Simulation summary

RPBE//rev-vdW-DF2 predicts that cyclo[CCHCHCHCHCH] adsorbed on Al-terminated RuAl(100) precovered with 7.4 Al per nm² (1.07 nm² cell) (remark: the same calculation in rev-vdW-DF2 missed its lab check on clean surfaces) has a formation energy (against CH4(g) and H2(g)) of 7.56 eV and a change in adsorption energy from the clean surface (positive if weaker) of 0.32 eV.
HSE06 on r²SCAN+rVV10 geometries gives a polar o-phase (Pca21) ZrO₂ (010) film with 6 layers of metal ions and vacuum on both sides (polar axis c, bare) (remark: this method missed its lab check; the k-mesh can miss a band edge) an ionisation energy (from the bulk band edge, mean of both faces) of 8.41 eV.
r²SCAN+rVV10//rev-vdW-DF2 predicts that the reaction MoCp(CO)2(NO)* + O* → Mo(cyclo[CCHCHCHCH])(CO)2(NO)* + OH* on Mo(110) (remark: the same calculation in rev-vdW-DF2 missed its lab check; a much lower path may exist; further bonds break past the saddle) has an activation barrier from the separately adsorbed reactants of 2.70 eV.
r²SCAN+rVV10//rev-vdW-DF2 predicts that Cp adsorbed on Al/Ni-terminated NiAl(110) (remark: the same calculation in rev-vdW-DF2 missed its lab check) has a formation energy (against CH4(g) and H2(g)) of 5.90 eV.
RPBE//rev-vdW-DF2 gives Mo(NH)(OH)Cl₂_ads → Mo(NH)Cl₂_ads + OH_ads on Mo₂N(001) (β phase, Mo/N surface termination) (remark: this method puts whole depositions too far uphill; the program warned about an electronic state) a reaction energy (each species adsorbed separately) of 0.80 eV.
transition-state theory on optB88-vdW//r²SCAN+rVV10 gives (1,3-cyclohexadiene)(p-cymene)ruthenium adsorbed on a full inhibitor layer of acetylacetone (enol) (bound by Hacac → C5H7O2* + ½ H2; 2.5 per nm²), less one molecule per cell, on bare ruthenium(0001) (1.57 nm² cell) (remark: not checked against measurements; with estimated vibrations) a Arrhenius activation energy of molecular desorption (250 °C) of 1.07 eV, a log10 of the rate constant of molecular desorption in s⁻¹ (150 °C) of 6.1, a log10 of the rate constant of molecular desorption in s⁻¹ (250 °C) of 8.6 and a log10 of the rate constant of molecular desorption in s⁻¹ (350 °C) of 10.2.
LDA predicts that polar orthorhombic (Pca21) ZrO₂ with La on 6.25% of the cation sites and Nb on 6.25% of the cation sites (stress-free, one quasi-random Zr28La2Nb2O64 cell) has a mean static permittivity (at fixed strain) of 26.9, a static permittivity along the long axis a (at fixed strain) of 22.9, a static permittivity along b (at fixed strain) of 29.4 and a static permittivity along the polar axis c (at fixed strain) of 28.6.
LAK on r²SCAN geometries predicts that an In atom (bonded to 5 O at 2.06 to 2.21 Å) in amorphous indium gallium zinc oxide with an atomic ratio of In:Ga:Zn = 1:3:6 (defect-free, quenched sample 3) (remark: such values missed their lab check, which had only other elements; a learned potential made the glass) has a quadrupole coupling C_Q of ¹¹⁵In of 255 MHz.
PBEsol gives Zr-site Si in the TiN(111)/o-phase Hf₀.₅Zr₀.₅O₂/TiN(111) capacitor enriched in O by 5.6 atoms/nm² (3.2 Å from the electrode's outer plane at interface 2, in the orthorhombic Hf0.5Zr0.5O2, at a site bonded to 6 O, 6.3×10¹³ per cm²) (remark: one site in one model) a number of Bader electrons that the electrode gains from the defect of 0.02 and a Bader charge of the Si atom of 3.21 e.
HSE06 at r²SCAN's lattice gives a pair made of a gallium dopant on an indium site and a nitrogen dopant on an oxygen site (Ga_In–N_O) in c-indium oxide (charge -1, C1 symmetry, local vibrational mode: the only one) (remark: its lab check passed, but had no case like this) a harmonic wavenumber of 696 cm-1.
ωB97X-D3(BJ) predicts that gaseous NH⁺ (doublet, cation of: imidogen) (remark: a ground state's spin is unsure) has a zero-point energy of 0.185 eV and a harmonic wavenumber of 2988 cm-1.
LAK predicts that CsCl-type YAg (r2SCAN structure) has a product ρλ of resistivity and mean free path (constant mean free path) of 12.3 ×10⁻¹⁶ Ω m².
transition-state theory on rev-vdW-DF2//r²SCAN+rVV10 (no better than guessing on published processes) predicts that the initial uptake of MoCl5 after the inhibitor dichlorodimethylsilane (100 Pa; a full layer wherever it stays) on pristine TiN(100) against an amorphous SiO₂ surface carrying 4.1 OH groups per nm² (precursor at 10 Pa) (remark: this method missed its lab check on sticking probabilities; first steps on ideal surfaces, not a film's selectivity; one patch of a glass that a learned potential made; the slab has a lower form; this approach missed its lab check on selectivity; uptake on SiO2 may be too low; uptake on TiN(100) may be too high) has a log10 of the uptake rate on TiN(100) over that on SiO2 (250 °C) of 2.0, a log10 of the uptake rate on TiN(100) over that on SiO2 (400 °C) of 2.5 and a log10 of the uptake rate on TiN(100) over that on SiO2 (550 °C) of 2.8.
ωB97X-D3(BJ) predicts that gaseous TaCl4(OEt)⁺ (doublet, cation of: tetrachloro(ethoxo)tantalum) has a Hirshfeld charge on the Ta atom of 0.73 e, a least positive Hirshfeld charge on one Cl atom of -0.03 e, a most positive Hirshfeld charge on one Cl atom of 0.08 e, a Hirshfeld charge on the ethoxo ligand of 0.16 e, a Hirshfeld spin population on the Ta atom of 0.01 and a lowest Hirshfeld spin population on one Cl atom of 0.00.
r2SCAN predicts that phosphorus-doped 3C-SiC (F-43m) with [P_Si] = 7.6×10²⁰ cm⁻³ (1.56% of that sublattice) (periodic array of neutral dopants, at the undoped r2SCAN lattice, site symmetry -43m) (remark: not checked against measurements) has a mean nearest-neighbor distance of P of 1.825 Å, a displacement of P from the lattice site of 0.00 Å and a mean nearest-neighbor distance of the replaced atom in the undoped host of 1.887 Å.
transition-state theory on HSE06-D3(BJ)//r²SCAN+rVV10 predicts that the reaction O-[C3H9Si]* + Hf(NEtMe)4 → O-Hf(NEtMe)3* + [C3H9Si]NEtMe (Hf(NEtMe)4 = tetrakis(ethylmethylamido)hafnium) at a full inhibitor layer of (dimethylamino)trimethylsilane (bound by SiMe3(NMe2) + H* → SiC3H9* + C2H7N; 2.5 per nm²), less one molecule per cell, on a-HfO₂ with a surface OH coverage of 6.7 per nm² (1.19 nm² cell, gas at 10 Pa) (remark: not checked against measurements; crowded by its periodic images; one patch of a glass that a learned potential made; other bonds change too; with estimated vibrations) has a log10 of the net rate per site in s⁻¹, ignoring competing reactions (150 °C) of -11.0, a log10 of the net rate per site in s⁻¹, ignoring competing reactions (250 °C) of -10.5 and a log10 of the net rate per site in s⁻¹, ignoring competing reactions (350 °C) of -10.2.
HISS gives S on N's site in β-Si3N4 in P63/m (on the N site with 3 Si neighbours at a mean 1.74 Å, net spin 0 μB at charge -1 and 1 μB at charge -2, in a metastable form at charge -1) (remark: it has rearranged away from the named sites; one charge is never the lowest (negative U); such barriers missed their lab check, and real ones can be far lower) a classical capture barrier from the configuration-coordinate curves (electron capture at charge -1) of 0.03 eV and a Marcus capture barrier (electron capture at charge -1) of 0.02 eV.
r2SCAN predicts that a Zn atom (neighbours O at 1.91, 1.94 and 2.21 Å; H at 1.55 Å; nearest metal Zn at 2.77 Å; 1.55 Å from the defect) at an O vacancy holding one H (charge -1; as H on metal; the missing O was bonded to 2 In and 1 Zn; nearest metals In at 2.1 Å, In at 2.1 Å, Zn at 2.2 Å, Zn at 2.7 Å and Zn at 3.6 Å) in low-density amorphous InGaZnO₄ (4.75 g/cm³) (remark: not checked against measurements; a learned potential made the glass; metals trap two of the electrons, and in HSE06 such forms are almost never as stable as charge +1; without the cell's charged background, about 0.2 eV higher per unit of positive charge; with the core hole its sign may differ) has an initial-state Zn 1s binding-energy shift (relative to its element's mean in the defect-free film) of 0.07 eV and an initial-state Zn 1s binding-energy shift (relative to the same atom without the defect) of -0.04 eV.
r²SCAN+rVV10 predicts that tetraisopropoxohafnium adsorbed on a full inhibitor layer of (dimethylamino)trimethylsilane (bound by SiMe3(NMe2) + H* → SiC3H9* + C2H7N; 2.8 per nm²), less one molecule per cell, on a-SiO₂ with a surface OH coverage of 4.1 per nm² (1.45 nm² cell) (remark: not checked against measurements; crowded by its periodic images; one patch of a glass that a learned potential made; the slab has a lower form) has a molecular adsorption energy (negative if bound) of -0.89 eV.
ωB97X-D3(BJ) gives gaseous SiH3(iPr-amd)⁻ (doublet, anion of: (N,N'-diisopropylacetamidinato)silane) (remark: the ion is at best metastable) a zero-point energy of 7.274 eV.
PBEsol gives rutile-structured TiO₂ with 1 magnesium substituted for titanium and 1 missing oxygen atom per 12 formula units (lowest arrangement found, stress-free, space group Pm, the ideal rutile cell's axes a ≤ b) (remark: not checked against measurements; undoped rutile TiO2 comes out much too soft; includes local shifts around the defects) a mean polar displacement of Ti along a of 0.000 Å, a mean polar displacement of Ti along b of 0.000 Å and a mean polar displacement of Ti along c of 0.088 Å.
r2SCAN predicts that a Zn atom (bonded to 4 O; 2.38 Å from the defect) at interstitial H (charge -1; as H on metal; nearest metals In at 1.8 Å, In at 2.2 Å, Zn at 2.4 Å, In at 2.5 Å and In at 3.1 Å) in amorphous In-Ga-Zn oxide (In:Ga:Zn = 4:2:3) (remark: not checked against measurements; a learned potential made the glass; usually not the lowest form at this charge; without the cell's charged background, about 0.2 eV higher per unit of positive charge; with the core hole its sign may differ) has an initial-state Zn 1s binding-energy shift (relative to its element's mean in the defect-free film) of 0.16 eV and an initial-state Zn 1s binding-energy shift (relative to the same atom without the defect) of -0.16 eV.
r2SCAN gives a Zn atom (neighbours O at 1.97, 1.98, 2.01 and 2.02 Å; nearest metal Zn at 3.03 Å; 2.3 Å from the defect) at an O vacancy holding two H (charge +1; as two H on metals; the missing O was bonded to 2 Ga and 1 Zn; nearest metals Ga at 1.7 Å, Zn at 1.8 Å, Ga at 2.9 Å, Zn at 3.5 Å and Zn at 3.5 Å) in amorphous ternary oxide containing gallium and zinc in a mole ratio of 1 to 5 (remark: a learned potential made the glass; the isotropic part lacks core polarization; this form is never the stable one in HSE06) an isotropic ⁶⁷Zn hyperfine coupling of -15.4 MHz, a principal ⁶⁷Zn hyperfine value (smallest in size) of -13.1 MHz, a principal ⁶⁷Zn hyperfine value (middle in size) of -16.0 MHz and a principal ⁶⁷Zn hyperfine value (largest in size) of -17.0 MHz.
self-consistent HSE06 on r²SCAN+rVV10 geometries gives the short-circuited Ru/wz-AlN/Ru heterostructure with all layers (0001)-oriented (8 cation planes thick, hcp Ru strained to fit the film, abrupt single-domain model) (remark: the same calculation in HSE06 missed its lab check; sensitive to the k-mesh; a hybrid is unreliable in the metal) an electron barrier (interface that the polarization points away from) of 3.42 eV, an electron barrier (interface that the polarization points toward) of 3.46 eV, a hole barrier (interface that the polarization points away from) of 2.26 eV and a hole barrier (interface that the polarization points toward) of 2.22 eV.